We ran harmonic transition-state theory on RPBE//rev-vdW-DF2 on the dissociation step Mo(NH$_2$)(PF$_3$)$_5$(ad) → Mo(NH$_2$)(PF$_3$)$_4$(ad) + PF$_3$(ad) on β-Mo$_2$N(001) with mixed Mo/N termination and found that its log10 of the forward rate constant in s⁻¹ (200 °C) is 0.0, its log10 of the forward rate constant in s⁻¹ (300 °C) is 2.2, its log10 of the forward rate constant in s⁻¹ (400 °C) is 3.7 and its log10 of the backward rate constant in s⁻¹ (300 °C, per site at unit coverages) is -7.0.
We ran HSE06 ΔSCF on r2SCAN+rVV10 geometries on a Cl atom (in AlCl2; bonded to Al; one of 2 alike) of the adsorbed product of the step O-H* + AlCl3 → O-AlCl2* + HCl on Ge(100)-(2×1) slab with one OH at the same end of every dimer in a row and one H at the opposite end (at a coverage of 0.78/nm²) (remark: not checked against measurements; the product may have lower forms) and found that its core-level Cl 2p3/2 binding-energy shift (relative to Cl bonded to Al in gaseous AlCl3) is -2.77 eV.
When Ta(CH$_3$O)$_2$(CH$_3$)$_3$ + Al(CH$_3$)$_3$ → Ta(CH$_3$O)(CH$_3$)$_4$ + Al(CH$_3$O)(CH$_3$)$_2$ (gas-phase ligand exchange) is calculated with PW6B95-D3(BJ)//ωB97X-D3(BJ) (remark: not checked against measurements; the saddle lies below the separated products), the activation enthalpy at 298 K (from separated reactants, singlet path) is 10.9 kJ/mol.
We ran rev-vdW-DF2 on the reaction Ru(Me-amd)2(CO)2* → Ru(Me-amd)(CO)2* + Me-amd* on Ru(10-15) precovered with 23.6 B per nm² (1.69 nm² cell, Me-amd: N,N'-dimethylacetamidinate) (remark: this method missed its lab check on clean surfaces' barriers; the search may have missed a lower arrangement of the layer; the barrier may be too low, as DFT didn't follow the whole path) and found that its activation barrier from the adsorbed reactant is 1.35 eV, its reverse activation barrier from the separately adsorbed products is 5.67 eV and its energy of the transition state relative to the gas-phase reactant is -2.17 eV.
We ran DFT-r2SCAN on the tin–niobium complex (Sn$_{Hf}$–Nb$_{Hf}$) in monoclinic HfO$_2$ (space group P2$_1$/c, #14) (charge +1, atom: Sn with 7 O at 2.02 to 2.52 Å, part of the defect) and found that its Bader charge of Sn (ground state) is 2.56 e.
When gaseous MgCl(NiPr2)⁻ (doublet, anion of: chloro(diisopropylamido)magnesium) is calculated with ωB97X-D3(BJ), the Mg-Cl distance is 2.321 Å, the Mg-N distance is 1.971 Å and the Cl-Mg-N angle is 118 degrees.
We ran RPBE//r2SCAN+rVV10 on the reaction AlCl3(g) → AlCl2* + Cl* (dissociative adsorption; AlCl2 goes to the C atom and Cl to the Si atom) at two bonded surface atoms (bare Si and bare C) on otherwise hydrogen-covered (11$\bar{2}$0) face of 4H-SiC (simulation cell of area 1.07 nm²) (remark: r2SCAN+rVV10 missed its lab check on barriers; a higher saddle may lie on the way; the saddle covers only a later part of the step; the saddle covers only part of the step) and found that its reverse barrier is 0.04 eV.
We ran HSE06 (partly with r2SCAN force constants) + T-matrix and Boltzmann transport on iron on the gallium site in beta-Ga$_2$O$_3$ (Ga octahedral site, q=+1, 2 unpaired spins, no phonon scattering by free carriers, 1E20 cm-3) (remark: the same calculation in r2SCAN missed its lab check on dopants that give free carriers; leaves out scattering by the defect's spin or reorientation; the change in the bonds probably reaches beyond the atoms calculated; the longest shear waves are probably too slow) and found that its mean phonon-defect scattering rate from the mass change alone (1 THz) is 0.0031 ns⁻¹.
We ran r2SCAN+rVV10 on a C atom (in a molecule with no bond to the surface; bonded to 3 H and O) of intact adsorbed Hf(MeCp)2Me(OMe) on amorphous SiO$_2$ with a surface Si-CH$_3$ density of 4.1 nm⁻² (at a coverage of 0.69/nm²) (remark: one small patch, and a learned potential made the glass) and found that its height above the adsorbate-free surface's top heavy atom is -1.1 Å.
When the band of the C-H stretch of CH3 bonded to N (the 2nd highest in wavenumber of 3 such; one mode per cell) at the reacting site before the step NMe2* + H* → HNMe2 (earlier: HNMe2 dissociates at a bond to H) on bare iridium (111) substrate (simulation cell of 1.0 nm²) is calculated with r2SCAN+rVV10, the mean length of the stretching bonds is 1.103 Å and the Cartesian force constant between the bond's two atoms (along the bond) is 26.2 eV/Å².
When an O atom (neighbours Zn at 2.07 Å (which has 3 O), Zn at 2.11 Å (5 O), Zn at 2.11 Å (4 O), Zn at 2.14 Å (4 O), In at 2.24 Å (6 O); 2.58 Å from the defect) at an O vacancy (charge 0; the missing O was bonded to 4 Zn; nearest metals Zn at 1.7 Å, Zn at 1.7 Å, Zn at 1.8 Å, Zn at 2.4 Å and Zn at 3.2 Å) in In-Zn-O in the amorphous phase (In:Zn at. ratio 1:5) (1 eV broadening applied, energy calibrant: measured ZnO peak) is calculated with r2SCAN with half a core hole (remark: not checked against measurements; a learned potential made the glass), the peak cross-section of the O K-edge absorption (1st of 2 peaks) is 1.11 Mb and the peak cross-section of the O K-edge absorption (2nd of 2 peaks) is 1.00 Mb.
We ran binary-encounter-Bethe (BEB) theory on G0W0 levels//ωB97X-D3(BJ) on gaseous Mo(iPrCp) (name: (isopropylcyclopentadienyl)molybdenum) (remark: not checked against measurements) and found that its total electron-impact ionization cross section at 8 eV is 0.794 Å², its total electron-impact ionization cross section at 10 eV is 2.43 Å², its total electron-impact ionization cross section at 12 eV is 4.22 Å², its total electron-impact ionization cross section at 15 eV is 7.79 Å², its total electron-impact ionization cross section at 20 eV is 13.9 Å² and its total electron-impact ionization cross section at 30 eV is 22.2 Å².
We ran HSE06 on r2SCAN geometries on a Zn atom (neighbours O at 1.89, 1.94, 1.97 and 2.09 Å; nearest metal Zn at 2.90 Å; 3.49 Å from the defect) at an O vacancy (charge +2; the missing O was bonded to 1 Ga and 3 Zn; nearest metals Ga at 2.1 Å, Zn at 2.7 Å, Zn at 2.8 Å, Zn at 2.9 Å and Ga at 3.2 Å) in Ga-Zn-O in the amorphous phase (Ga:Zn at. ratio 1:1) (remark: such values missed their lab check; a learned potential made the glass; includes a lasting rearrangement of the glass) and found that its quadrupole coupling C_Q of ⁶⁷Zn is 16.9 MHz and its field-gradient asymmetry η is 0.15.
We ran r2SCAN on HSE06 geometries on nickel on the zinc site in wurtzite ZnO (charge 0, spin 1, about Cs symmetry, nucleus: Ni with 4 O at 1.96 to 1.99 Å, part of the defect and with the most spin) and found that its net spin on the atom (in its Voronoi cell) is 1.719 electrons.
When cyclo[C(CCH2)CCHCHCH] adsorbed on Co/Si-terminated CoSi2(110) is calculated with RPBE//rev-vdW-DF2 (remark: the same calculation in rev-vdW-DF2 missed its lab check), the formation energy (against CH4(g) and H2(g)) is 9.55 eV.
We ran HSE06-D3(BJ)//r2SCAN+rVV10 with a ωB97M-V cluster correction on the etch step (*N)3SiF + HCl(g) → (*N)2SiClF + *NH (HCl breaking the Si-N back bond) on amorphous Si$_3$N$_4$ surface terminated with 4.3 NH$_2$ and 4.3 NH per nm² (Si site with initial bond lengths Si-F 1.61 Å and Si-N 1.74, 1.74, 1.75 Å, breaking the 1.74 Å bond, 1.16 nm² cell) (remark: r2SCAN+rVV10 missed its lab check on barriers; a higher saddle may lie on the way; a proton is already shared or passed in the adsorbed state; its edge-sharing tetrahedra may be unusually reactive; one patch of a glass that a learned potential made; one site of one small amorphous model; the saddle covers only a later part of the step; the surface is metastable, as it has a lower form) and found that its activation barrier (from the adsorbed state) is 2.31 eV.
When the band of the C-C stretch of CH bonded to two C and Mo (mixed with the C-C stretch of CH bonded to two C and two Mo; bend of CH bonded to two C and two Mo; one mode per cell) at the reacting site after the step RuCp2 → Ru(C5H5)* + C5H5* on bare molybdenum (110) substrate (simulation cell of 1.1 nm²) is calculated with rev-vdW-DF2 (remark: such values missed their lab check in r2SCAN+rVV10; the product may have lower forms), the harmonic wavenumber is 973 cm-1.
When In_1 on Zn(0001) is calculated with RPBE (remark: the same calculation in r2SCAN+rVV10 missed its lab check on barriers), the hopping diffusion barrier in the easiest direction is 0.013 eV.
When an In atom (bonded to 5 O; 2.49 Å from the defect) at interstitial H (charge -1; as a hydroxyl; nearest metals Ga at 2.3 Å, In at 2.5 Å, Ga at 2.5 Å, In at 2.6 Å and In at 2.9 Å) in amorphous oxide with a metal composition of In:Ga:Zn = 3:2:1 is calculated with HSE06 on r2SCAN geometries (remark: such values missed their lab check, which had only other elements; a learned potential made the glass; metals trap two of the electrons, and in HSE06 such forms are almost never as stable as charge +1; includes a lasting rearrangement of the glass), the quadrupole coupling C_Q of ¹¹⁵In is 207 MHz.
When the gas-phase ion-pair formation e⁻ + Y(NH2)(NEtMe)2 → Y(NH2)(NEtMe)⁻ + NEtMe⁺ (rearranged) + e⁻ is calculated with r2SCAN-D4//ωB97X-D3(BJ) (remark: not checked against measurements), the thermochemical threshold energy at 0 K is 8.12 eV.
When the reaction Si2H6* → 2 SiH3* on Ni/Si-terminated NiSi(111) precovered with 1.9 dmap per nm² (1.54 nm² cell, dmap: 1-dimethylamino-2-propoxide) is calculated with optB88-vdW//rev-vdW-DF2 (remark: the same calculation in rev-vdW-DF2 missed its lab check on clean surfaces' barriers; an adsorbed state may be short-lived; the layer has a lower arrangement that the search missed), the activation barrier from the adsorbed reactant is 0.55 eV.
We ran HSE06 ΔSCF on r2SCAN geometries on the oxygen–niobium complex (O$_{Se}$–Nb$_{W}$) in 2H-WSe$_2$ (2H polytype, at the measured lattice, charge -1, atom: O with 2 W at 2.06 Å and 1 Nb at 2.11 Å, part of the defect) (remark: such values missed their lab check) and found that its core-level O 1s binding-energy shift (relative to O on Se's site at charge 0) is -0.67 eV.
We ran r2SCAN+rVV10 on the initially clean SrO-terminated tetragonal SrTiO$_3$(001) slab with 5.0 HBr per square nanometre adsorbed (cell area 1.21 nm²) (remark: a rebuilt layer, which a real surface needn't reach; from a provisional projection) and found that its mean ICOHP of the intact back bonds to O before the modification (lifted surface Sr bonded to 4 Br of the added atoms) is -0.74 eV and its mean ICOHP of the intact back bonds to O after the modification (lifted surface Sr bonded to 4 Br of the added atoms) is -1.13 eV.
We ran r2SCAN on r2SCAN+rVV10 geometries on a C atom (in CHO2; bonded to H and 2 O) of the adsorbed product of the step OH* + HCOOH → O2CH* + H2O on hydroxylated hexagonal La2O3(0001), with 10.0 OH per nm² (coverage 0.83 per nm²) (remark: one of several forms of this termination; the surface is metastable, as it has a lower form; the product may have lower forms) and found that its Bader charge of C (ground state) is 1.68 e.
When the surface reaction CH$_2$C(O)CHCC* + O* ⟶ CHC(O)CHCC* + OH* on the Rh(100) slab is calculated with rev-vdW-DF2 (remark: not checked against measurements), the reaction energy (each species adsorbed separately) is 0.34 eV.
We ran DFT-HSE06 on the hydrogen–magnesium complex (H$_{i}$–Mg$_{B}$) in cubic BN (charge +1, spin 1/2, about Cs symmetry, nucleus: B with 4 N at 1.52 to 1.57 Å, 1.52 Å from the atom with the most spin, mean of 2 alike) (remark: probably depends on the cell's size; in a test radical the isotropic part was over 25% off the all-electron value) and found that its isotropic ¹¹B hyperfine coupling a is -15.1 MHz and its axial ¹¹B hyperfine coupling b (A∥ = a + 2b) is 1.44 MHz.
We ran RPBE on rescaled r2SCAN geometries on cleavage through a sheet of S on Si sites in the (001) plane of MoSi2 (space group I4/mmm) (C11b structure, 2.44 S per nm² or 1 per 4 primitive cells of the plane, neutral cell, cut between atomic planes 1.33 Å apart, with Si outermost on both sides) (remark: not checked against measurements) and found that its change in the relaxed work of separation per S atom (its segregation energy from the crystal to the new surface, negative if it embrittles) is -2.33 eV, its relative change in the relaxed work of separation (from the pure crystal's) is -20.5 % and its relaxed work of separation (both faces together) is 3.45 J/m².
We ran DFT (LDA) on Na/Ga co-substituted wurtzite ZnO with cation-site fractions of 4.17% Na and 4.17% Ga (zero external stress, single Zn$_{44}$Na$_2$Ga$_2$O$_{48}$ SQS cell, lowest-lying free (unconstrained) switching path found, 48-f.u. cell) (remark: not checked against measurements) and found that its switching barrier is 59.2 meV per formula unit.
When a C atom (bonded to 2 H, N and C; one of 6 alike) of intact adsorbed Ta(NtBu)(NEt2)3 on amorphous Al2O3 with 7.2 OH per nm² (coverage 0.45 per nm²) is calculated with HSE06 ΔSCF on r2SCAN+rVV10 geometries (remark: not checked against measurements; one small patch, and a learned potential made the glass; the surface is metastable, as it has a lower form; at best metastable, as a reacted form is lower), the core-level C 1s binding-energy shift (relative to C bonded to 2 H, N and C in gaseous Ta(NtBu)(NEt2)3, a mean over 6 such atoms) is -0.84 eV.
We ran ωB97M-V/SMD//B3LYP-D4 on the aqueous-phase scission of the Si-O linkage by H$_3$PO$_4$ with H$_3$O⁺ in the Si(CH$_3$)$_2$(OH)-OSiH$_3$ cluster representing a low-κ organosilicate dielectric (microsolvated by 3 additional H2O, c(preassociated etchant) = 1 mol/L, direct path without an adduct) (remark: this method missed its lab check) and found that its electronic energy of the reactant complex relative to the separated reactants is -49.0 kJ/mol, its electronic energy of the transition state relative to the separated reactants (Si-O forms, Si-O breaks and 2 H transfers) is 17.9 kJ/mol and its electronic energy of the product complex relative to the separated reactants is -44.7 kJ/mol.
When gaseous HfCl3(NCO) (name: trichloro(isocyanato)hafnium) is calculated with G0W0@ωB97X-D3(BJ)//ωB97X-D3(BJ) (remark: not checked against measurements), the binding energy of occupied level 7 (counted from the highest, with levels of like energy grouped) is 14.1 eV, the binding energy of occupied level 8 (counted from the highest, with levels of like energy grouped) is 16.5 eV, the binding energy of occupied level 9 (counted from the highest, with levels of like energy grouped) is 17.1 eV, the binding energy of occupied level 10 (counted from the highest, with levels of like energy grouped) is 18.3 eV, the binding energy of occupied level 11 (counted from the highest, with levels of like energy grouped) is 25.0 eV and the binding energy of occupied level 12 (counted from the highest, with levels of like energy grouped) is 29.0 eV.
When AlH(CH$_3$)$_2$* ⟶ AlH(CH$_3$)* + CH$_3$* on Al/Ni-terminated NiAl(110) with a CH$_2$CHCH$_2$ areal density of 3.2 per nm² (A = 0.94 nm²) is calculated with rev-vdW-DF2 (remark: the saddle has no imaginary mode on a rigid slab), the Al-C distance in the transition state (breaking bond) is 2.90 Å, the net Bader charge on the adsorbate in the transition state is -0.05 e and the zero-point correction to the forward barrier is -0.03 eV.